DFT results

r²SCAN+SOC run on L12 TaRh3 finished: formation enthalpy = -0.64 eV atom⁻¹
PET-OMAD-S (machine-learned potential) run on Ge8SSe6Te in Cmmm finished: formation enthalpy = -0.22 eV atom⁻¹
PBEsol run on AgTlGeH6 in P312 finished: formation enthalpy = 0.38 eV atom⁻¹
PET-OMat-S (machine-learned potential) run on Ga3AlAsSb3 in Pmm2 finished: formation enthalpy = -0.19 eV atom⁻¹
OFR2 run on nickel germanide (NiGe) in P4/nmm finished: formation enthalpy = -0.19 eV atom⁻¹
mBEEF run on LaAu2AgZn2 in P-3m1 (remark: doubtful: it includes the strain energy of another functional's geometry) finished: formation enthalpy = -0.56 eV atom⁻¹
SOGGA11 run on SrV2PdS8 in P-3 (remark: doubtful: it includes the strain energy of another functional's geometry) finished: formation enthalpy = -0.44 eV atom⁻¹
PBEsol run on CdLaSn in P63/mmc finished: formation enthalpy = -0.61 eV atom⁻¹
MACE-MPA-0 (machine-learned potential) run on La2GeTiO6 in R-3 finished: formation enthalpy = -2.93 eV atom⁻¹
PBEsol run on Mg2Pt6B in Fm-3m finished: formation enthalpy = -0.66 eV atom⁻¹
WC run on NaPtPS4 in I4/mcm finished: formation enthalpy = -0.65 eV atom⁻¹
r²SCAN run on TiMo2V in F-43m finished: formation enthalpy = -0.06 eV atom⁻¹
HSE06 run on TiW2Sb in P42/mmc finished: formation enthalpy = 0.02 eV atom⁻¹
r²SCAN run on Ca2PbWO6 in C2/m finished: formation enthalpy = -2.51 eV atom⁻¹
OFR2 run on TiSiC2 in P3m1 finished: formation enthalpy = -0.21 eV atom⁻¹
PBEsol run on HfZrZnGa in I-4m2 finished: formation enthalpy = -0.39 eV atom⁻¹
HSE06 run on Sr4CaO5 in I4/m finished: formation enthalpy = -2.79 eV atom⁻¹
PBEsol run on BaAg4As2 in R-3m finished: formation enthalpy = -0.34 eV atom⁻¹
OFR2 run on LaAuSn in P63/mmc finished: formation enthalpy = -0.91 eV atom⁻¹
AM05 run on Hf4AlC2Te in P-6m2 finished: formation enthalpy = -0.79 eV atom⁻¹
PBEsol run on InScY4Sb6 in Cm finished: formation enthalpy = -0.66 eV atom⁻¹
HSE06 run on YSc2InN4 in Cmmm finished: formation enthalpy = -1.42 eV atom⁻¹
PET-OMat-S (machine-learned potential) run on AgCu2Cl4 in I-4 finished: formation enthalpy = -0.65 eV atom⁻¹
N12 run on Ag2Te2S in C2/m finished: formation enthalpy = 0.06 eV atom⁻¹